DFT results

Task: estimate the GW (G0W0@r²SCAN) result for In3Al5Sb7As in R3m (on the lattice of Ga3Al5Sb7As).
Answer: calculated band gap 0.56 eV

Q: What does PET-OMAD-S (machine-learned potential) give for TiNbGe$_2$Si$_2$ in C2 (-0.8% uniaxial strain along [010])?
A: The strain energy is 0.755 meV/atom and the uniaxial stress (tension positive) is -1.983 GPa.

Task: estimate the PBEsol result for Cs$_3$SbF$_6$ in R3 (on the lattice of Rb3SbF6).
Answer: electron effective mass m* 1.22 m₀

Task: estimate the HSEsol result for AgCd2AlSe4 in P1 (P1 order with 50% unlike pairs).
Answer: calculated band gap 1.04 eV

Task: estimate the vdW-DF2 result for BeCo$_2$Si in P4/mmm.
Answer: bulk modulus B 190 GPa

Task: estimate the HSEsol result for CH$_3$I in P2$_1$/c.
Answer: calculated band gap 4.33 eV

Q: What does rVV10 give for Pu$_4$BiPb$_3$ in Pm$\bar{3}$m (remark: not the ground state)?
A: The total magnetic moment per atom is 2.68 μB/atom.

Task: estimate the HSE06 result for Sr$_3$CaO$_4$ in Cmmm.
Answer: calculated direct band gap 4.824 eV

Task: estimate the LDA result for RuIrCu2Al2 in Fmm2.
Answer: formation enthalpy -0.07 eV per atom

Q: What does r2SCAN give for Cu$_5$Cd$_2$Al in I4/mmm?
A: The bulk modulus B is 120 GPa.

Q: What does PBEsol give for Na3CaYTe4 in P-43m?
A: The total (electronic + ionic) dielectric constant is 8.1.

Task: estimate the SCAN+rVV10 result for Ni$_3$S in C2/m.
Answer: mean density of states in a window of roughly ±0.2 eV centred on E$_F$ 0.922 states/eV per atom

Task: estimate the PET-OMat-S (machine-learned potential) result for Ga$_3$Al$_2$P$_4$Sb in Cm (remark: without LO-TO splitting).
Answer: highest optical phonon frequency at Γ 423 cm^-1

Task: estimate the WC result for TaCoSi in F-43m.
Answer: electron effective mass m* 1.47 m₀

Q: What does LDA give for TiCo$_5$ in F$\bar{4}$3m (+2.25% biaxial strain in the (001) plane)?
A: The calculated band gap is 0.00 eV.

Q: What does PBEsol give for Ba2AuAg3Ge4 in P-4m2 (at 3 GPa)?
A: The mean density of states in a window of roughly ±0.2 eV centred on E$_F$ is 0.467 states/eV per atom.

Task: estimate the PBEsol+SOC result for LuSnO in P4/nmm.
Answer: mean density of states in a window of roughly ±0.2 eV centred on E$_F$ 0.195 states/eV per atom

Task: estimate the GW (G0W0@r²SCAN) result for Mg$_4$Se$_2$I$_3$Br in Cm.
Answer: calculated direct band gap 4.307 eV

Q: What does r²SCANh give for CsYO$_2$ in P6$_3$/mmc (at 10 GPa)?
A: The calculated band gap is 4.17 eV.

Q: What does r2SCAN give for Cs$_3$NbO$_4$ in Imm2?
A: The atomic volume is 26.2 Å3/atom.

Q: What does HSE06 give for Au$_3$Pd in I4/mmm?
A: The c$_{13}$ is 144.5 GPa, the c$_{33}$ is 177.3 GPa, the c$_{44}$ is 52.80 GPa, the Hill-averaged Poisson ratio is 0.405, the polycrystalline longitudinal elastic wave velocity v$_l$ is 3.362 km/s and the isotropic aggregate V$_S$ is 1.345 km/s.

Q: What does r2SCAN give for CaOF in C2/m (+3.6% biaxial strain in the (001) plane, other dimensions held) (remark: doubtful)?
A: The directional harmonic mean hole mass ⟨1/m$_h$*⟩⁻¹ is 6.850 m₀.

Q: What does PBEsol give for Ta2Al3Ti2 in R-3m?
A: The mean density of states in a window of roughly ±0.2 eV centred on E$_F$ is 0.862 states/eV per atom.

Q: What does HSE06 give for Sr$_3$Ru$_2$O$_7$ in I4/mmm (+5.4% shear strain between [110] and [001])?
A: The mean density of states in a window of roughly ±0.4 eV centred on E$_F$ is 0.168 states/eV per atom, the electron spin polarization in an energy window around E$_F$ is -96.77 %, the largest local magnetic moment (spin contribution) is 1.253 μB, the strain energy is 8.286 meV/atom and the tangential stress is 3.768 GPa.